Computed values

orthorhombic Cs2TlAs [Amm2] | MACE-MPA-0 (machine-learned potential) | bulk modulus B_0 12 GPa
orthorhombic MgVO3 [Cmcm], N incorporated on the O sublattice (N_O) (2-fold site), sublattice concentration 1/24 | mBEEF | net spin magnetic moment per cell 6.999 Bohr magnetons | max. atomic spin moment m_s 1.076 Bohr magnetons